DFT results

At the a mean-field microkinetic model on r²SCAN+rVV10//rev-vdW-DF2 (worse than guessing on published processes) level, Rh thermal ALD process RhH(PF3)4/O3/H2 on Rh(111) (doses: 10 Pa for 2 s then 100 Pa for 10 s then 100 Pa for 10 s, with 5 s purges) (remark: this model missed its lab check; the slab's lower magnetic state isn't used; unlimited, CVD-like growth from an endless supply of gas, with solid Rh2P favoured; not yet steady) shows a net areal density of Rh atoms added per cycle at 100 °C of 1.8 atoms/nm².

At the r2SCAN level, an O atom (bonded to 2 Ga and 2 Zn; 2.83 Å from the defect) at an O vacancy holding one H (charge +1; as H on metal; the missing O was bonded to 2 In, 1 Ga and 1 Zn; nearest metals In at 2.1 Å, Zn at 2.2 Å, Ga at 2.2 Å, In at 2.8 Å and Ga at 3.3 Å) in non-crystalline InGaZnO4 formed by cooling at 3 kelvin per picosecond (remark: not checked against measurements; a learned potential made the glass; includes a lasting rearrangement of the glass; without the cell's charged background, about 0.2 eV higher per unit of positive charge; with the core hole its sign may differ) shows an O 1s XPS binding energy shift (initial-state approximation) referenced to the mean of all O sites in the defect-free film of 0.81 eV and a defect-induced initial-state shift in the O 1s binding energy of the same atom of 0.20 eV.

At the ωB97M-V//ωB97X-D3(BJ) level, the gas-phase protolysis MoH2Cp2 + N2H4 → MoH2(NH2NH)Cp + CpH shows an Eckart tunnelling factor κ at 100 °C for the highest TS of 2.7, an Eckart tunnelling factor κ at 200 °C for the highest TS of 1.9, an Eckart tunnelling factor κ at 300 °C for the highest TS of 1.5 and an Eckart tunnelling factor κ at 400 °C for the highest TS of 1.4.

According to r²SCAN+rVV10, tetragonal P42/nmc Hf0.5Zr0.5O2 with Ti substituting 9.38% of the cations (zero external stress, random alloy modelled by one Zr15Hf14Ti3O64 SQS) has a V per cation of 33.33 Å³.

According to r²SCAN+rVV10//rev-vdW-DF2, SiH3Cl on W(110) (remark: the same calculation in rev-vdW-DF2 missed its lab check on binding energies; some starts fell apart, so it may be short-lived) has a ΔG_ads (harmonic approximation, 200 °C, 10 Pa) of -2.03 eV, a ΔG_ads (harmonic approximation, 300 °C, 10 Pa) of -1.77 eV and a ΔG_ads (harmonic approximation, 400 °C, 10 Pa) of -1.52 eV.

According to HSE06 on r²SCAN+rVV10 geometries, neodymium-doped Hf0.5Zr0.5O2 in the polar Pca2_1 phase, Nd on 12.5% of cation sites with compensating V_O on 3.12% of O sites (zero external stress, random alloy modelled by one Hf14Zr14Nd4O62 SQS) (remark: not checked against measurements; 4f levels left out) has a theoretical E_gap (counting any defect levels) of 5.23 eV.

At the r²SCAN molecular dynamics level, the recoil ejection of SiCl from the surface of Si(111), with one Cl on each top Si atom (kick 25° from the outward normal at a random open azimuth to the group SiCl as a whole, which has 3 Si-Si bonds to the surface and whose Si lies 2.06 Å below the highest atom, 1.15 nm² cell at 0 K, one trajectory after a recoil of 9.819 eV) shows a SiCl height at 115.02 fs relative to its initial position of 3.55 Å, a SiCl height at 142.56 fs relative to its initial position of 4.04 Å, a SiCl height at 176.41 fs relative to its initial position of 4.52 Å and a SiCl height at 214.72 fs relative to its initial position of 5.03 Å.

According to RPBE ΔSCF on r²SCAN+rVV10 geometries, an O atom (in C2H5O; bonded to C, and to Ir of the surface) of reacted Si(OEt)4 (split into C6H15O3Si (on Ir and O) and C2H5O (on Ir)) on Ir(111), with a quarter layer of O in fcc hollows (2×2) (coverage 0.98 per nm²) (remark: its lab check passed, but had no case like this; other products may be lower) has an O 1s core-electron binding energy (CEBE) from EF on a scale anchored to one measured line of 529.64 eV.

According to r²SCAN-D4/SMD//B3LYP-D4, SiCl4 + H2O → HCl + SiCl3(OH) (in water) (undissociated species, c = 1 mol/L, pure H2O as implicit solvent only) (remark: checked against only a few measurements) has a Gibbs free energy change for the reaction at 25 °C of -27.1 kJ/mol.

According to RPBE, Ga2O3 in C2/m (β-gallia-type structure, axes b < c < a, β = 104°, in tension along [100], other stresses relaxed) (remark: not checked against measurements) has an engineering tensile strain at peak stress of 7.5 %.

According to B3LYP-D4/C-PCM, the aqueous cleavage of the Si-N bond of Si(OSi(OH)3)(OH)2-NHSiH3 (a cluster model of nitride with silica on it) by HF2⁻ (3 further explicit waters, etchant at 1 mol/L, associative path) (remark: this method missed its lab check; ωB97M-V's Si-N barriers are far below those from measured etch rates) has a G(top) − G(bottom) at 25 °C for the two points that set the ωB97M-V barrier of 45.8 kJ/mol.

At the LAK on r²SCAN geometries level, bulk Ge (Fd-3m) containing P_Ge defects at a site fraction of 1.56% (6.8×10²⁰ cm⁻³) (neutral dopants arranged periodically, fixed undoped r2SCAN cell, without spin-orbit interaction, Ec evaluated at L) (remark: not checked against measurements; the sampled k-points may miss some valleys) shows an EF relative to the CB edge of 0.341 eV.

According to r²SCAN-D4//ωB97X-D3(BJ), gaseous GeHMe2 (name: hydridodimethylgermanium) (remark: not checked against measurements) has a vertical ionization energy of 7.76 eV, an IP_ad of 6.84 eV, a VEA of 0.48 eV, an electron affinity E(optimized neutral) − E(optimized anion) of 1.19 eV and a vertical detachment energy (VDE) of the anion of 1.69 eV.

At the r²SCAN+rVV10//rev-vdW-DF2 level, SiH4 adsorbed on Ti5Si3(0001) exposing both Si and Ti atoms (remark: the same calculation in rev-vdW-DF2 missed its lab check on binding energies; run without spin, with rev-vdW-DF2's change with spin added; the program warned about an electronic state) shows a ΔG_ads (harmonic approximation, 200 °C, 10 Pa) of -1.39 eV, a ΔG_ads (harmonic approximation, 300 °C, 10 Pa) of -1.15 eV and a ΔG_ads (harmonic approximation, 400 °C, 10 Pa) of -0.90 eV.

At the r2SCAN level, Cu substituting for Ru at the metastable form of the coincidence interface of RuAl(110) with O-terminated α-quartz SiO2(0001) (ground-state solute site, one solute per 1.26 nm² of interface, lattice-matched at 10:6 surface cells with a 0° twist, SiO2 strained by 1.1% and -1%) (remark: an idealized interface, with no sites tried inside the SiO2; the partner has distorted; the clean interface may be only metastable; the host has moments that may be an artifact; the interface was relaxed in a higher electronic state) shows a nearest O neighbor distance of the Cu solute of 2.04 Å, a nearest Al neighbor distance of the Cu solute of 2.46 Å, a nearest Ru neighbor distance of the Cu solute of 2.50 Å, a Bader charge of the Cu solute of 0.07 e, a local magnetic moment of the Cu solute from Hirshfeld analysis of 0.01 μ_B and a Cu solute Voronoi volume of 17.1 Å³.

According to optB88-vdW//r²SCAN+rVV10, butanethiol adsorbed on a-Si3N4 with 4.3 F/nm² and 4.3 NH/nm² (1.16 nm² surface unit cell) (remark: not checked against measurements; one patch of a glass that a learned potential made; the slab has a lower form) has an E_ads of the molecule (negative = bound) of -0.84 eV.

According to optB88-vdW//r²SCAN+rVV10, the reaction N-H* + HfCpCl3 → N-Hf(C5H5)Cl2* + HCl (HfCpCl3 = trichloro(cyclopentadienyl)hafnium) on AlN(0001) with 3/4 ML NH2 and 1/4 ML NH3 on the top-layer Al atoms (1.00 nm² surface unit cell) (remark: not checked against measurements; the adsorbed by-product has given its proton to another atom; the polar slab has an unscreened field) has a reaction energy with the products still adsorbed, referenced to the separated reactants of -0.01 eV and a reaction energy for desorption of the gaseous product of 0.13 eV.

According to PBE0-D3(BJ)//ωB97X-D3(BJ), the gas-phase dissociative ionization e⁻ + TiMeCl2 → TiMeCl⁺ + Cl + 2 e⁻ (remark: not checked against measurements) has a thermochemical threshold at 0 K of 12.08 eV.

At the r2SCAN level, Ca-substituted ZnO in the rocksalt structure (Ca cation-site fraction 8.33%) (zero external stress, random alloy modelled by one Zn44Ca4O48 SQS) (remark: the same calculation in r2SCAN+rVV10 missed its lab check) shows a ΔE vs. wurtzite (B4) of 164.1 meV per formula unit.

At the r²SCAN-D4//ωB97X-D3(BJ) level, the dissociative attachment process e + AlF3 → F⁻ + AlF2 in the gas phase (remark: not checked against measurements) shows a thermochemical threshold at 0 K of 3.20 eV.

According to optB88-vdW//rev-vdW-DF2, the reaction Ir(EtCp)(cod)(g) + AlH(CH3)2(g) → IrAl(s) + 17/7 cyclo[C(CCH2)CHCHCHCH](g) + 47/7 H2(g) (cod: 1,5-cyclooctadiene) (remark: this method missed its lab check, putting depositions too far uphill) has a reaction energy (electronic) of 5.62 eV, a ΔrG at 200 °C, pi = 1 bar for every gas of -0.30 eV, a ΔrG at 300 °C, pi = 1 bar for every gas of -1.26 eV and a ΔrG at 400 °C, pi = 1 bar for every gas of -2.23 eV.

At the LC-ωPBE-D3(BJ)/SMD//B3LYP-D4 level, Si-O bond breaking by HF2⁻(aq) in SiO2 modeled as a Si(OH)3-OSiH3 cluster (associative pathway, 4 additional explicit waters, etchant concentration 1 mol/L) (remark: this method missed its lab check) shows a complexation free energy at 25 °C (reactant complex minus separated reactants) of 14.3 kJ/mol, a free energy of TS1 (Si–F formation with H transfer) relative to the isolated reactants at 25 °C of 57.1 kJ/mol, a Gibbs free energy change for forming the intermediate adduct from the separated reactants at 25 °C of 35.1 kJ/mol, a G(TS2) − G(separated reactants) for Si–O bond breaking with H transfer at 25 °C of 55.4 kJ/mol and a G(product complex) − G(separated reactants) at 25 °C of 15.5 kJ/mol.

At the HSE06 level, substitutional F on the O site in amorphous In-Zn-O (In:Zn = 1:5) (remark: a learned potential made the glass; not checked against measurements; the sites that gave a value needn't be typical) shows a standard deviation over sites of the reaction energy for filling the O vacancy from ½F2 (charge 0 when empty, +1 when filled, Fermi level at the CBM) of 0.15 eV and a standard deviation over sites of the reaction energy for filling the O vacancy from ½F2 (charge +2 when empty, +1 when filled, Fermi level at the CBM) of 0.39 eV.

According to HSE06, N on the O site (N_{O}) in theta-alumina (charge 0, spin 1/2, on the O site with 3 Al at a mean 1.79 Å, about Cs symmetry, nucleus: Al with 3 O at 1.75 to 1.79 Å and 1 N at 1.82 Å, 1.82 Å from the atom with the most spin, mean of 2 alike) (remark: the isotropic part lacks core polarization) has a smallest-magnitude principal value of the ²⁷Al hyperfine tensor of -33.1 MHz, an intermediate-magnitude principal value of the ²⁷Al hyperfine tensor of -34.0 MHz and a principal ²⁷Al hyperfine coupling of largest magnitude of -36.2 MHz.

According to PBEsol, aluminum-doped Hf0.5Zr0.5O2 in the polar Pca2_1 phase, Al on 6.25% of cation sites with compensating V_O on 1.56% of O sites (biaxially strained (-2%) (001) film, single Hf15Zr15Al2O63 SQS, coherent polarization reversal through the tetragonal structure) (remark: the same calculation in r2SCAN+rVV10 missed its lab check; real films switch at far lower fields) has a homogeneous-switching coercive field from the path's steepest slope, forward of 8.9 MV/cm and an intrinsic coercive field for backward switching, from the steepest slope of the energy path of 5.3 MV/cm.

According to rev-vdW-DF2, CHOH adsorbed on the (111) facet of CoSi2 with Si as the terminating layer has a shortest C-Si distance (adsorbate C, surface Si) of 1.89 Å, a shortest C-Co distance (adsorbate C, surface Co) of 2.13 Å, a d_C–H of the adsorbed species of 1.10 Å, a d_C–O of the adsorbed species of 1.37 Å and a d_O–H of the adsorbed species of 0.98 Å.

According to transition-state theory on ωB97M-V//PBE0-D3(BJ), the gas-phase reaction NbEt5 + H2O → NbEt4(OH) + C2H6 (remark: not checked against measurements; the barrier from the reactants' complex may be much higher) has a log10(k′/s⁻¹), with k′ the pseudo-first-order rate constant at 100 Pa co-reactant and 200 °C of -0.6, a log10(k′/s⁻¹), with k′ the pseudo-first-order rate constant at 100 Pa co-reactant and 300 °C of -0.1 and a log10(k′/s⁻¹), with k′ the pseudo-first-order rate constant at 100 Pa co-reactant and 400 °C of 0.2.

According to HISS, an ordinary In-O bond in the near-interface region of a-SiO2 on a-InGaZnO4, model 2 (0.2 Å into the amorphous SiO2 from interface 2, total charge 0, reaction: In-O + H2O → In-OH + H-O) (remark: one path at one site in one model; the bonds that change differ from those named; not checked against measurements) has a relative energy of the transition state (zero: separated neutral site and H2O gas molecule) of 0.97 eV and a final-state energy relative to the isolated neutral site and gas-phase H2O of 0.41 eV.

According to HSE06, an interstitial H atom near the interface of a Si4O5N2 layer on Si(001) (interface 1, 0.1 Å deep in Si, 1 bonded N neighbours when charged +1, 1 bonded Si when charged -1) (remark: one site in one model; this method missed its lab check) has a +1/-1 trap level above the silicon valence band edge of 1.10 eV, a distance of the (+1/-1) trap level below EC of Si of 0.03 eV, an E(+1/-1) − EV, with EV of amorphous Si4O5N2 of 3.59 eV and a (+1/-1) charge transition level below the CBM of amorphous Si4O5N2 of 2.41 eV.

At the rev-vdW-DF2 on r²SCAN+rVV10 geometries level, one N2 molecule in porous OSG low-k dielectric (SiCOH) with Si:CH3 = 3:2 (represented by Si27C18O45H54) (in the limiting constriction of one cell, whose centre lies 2.98 Å from the nearest atom of the undistorted network, shortest contact 2.96 Å for N···H) (remark: not checked against measurements; the glass is a bond-switching model; what the saddle joins is unconfirmed; a lower path may be missing; the top is approximate, as no saddle converged) shows an Ea for permeation (highest transition state on the easiest route through the glass vs. the free gas) of -0.11 eV and a diffusion energy barrier ΔE_diff (top of the easiest pathway through the glass, with the lowest-energy site as zero) of 0.08 eV.

According to ωB97X-D3(BJ), gaseous SiCl3(OAc)⁺ (doublet, cation of: (acetato)trichlorosilane) has a smallest Cl–Si–O bond angle of 53 degrees, a ∠(Cl–Si–O)_max of 122 degrees and an angle between two Si–O bonds of 47 degrees.

At the r²SCAN+rVV10 level, Hf0.5Zr0.5O2 in the polar orthorhombic Pca2_1 structure with Y replacing 6.25% of the cations and O vacancies on 1.56% (compensating) and 1.56% (uncompensated) of the O sites (zero external stress, random alloy modelled by one Hf15Zr15Y2O62 SQS) (remark: not checked against measurements) shows a unit-cell parameter a of 5.264 Å, a lattice parameter b of 5.056 Å and a unit-cell parameter c of 5.083 Å.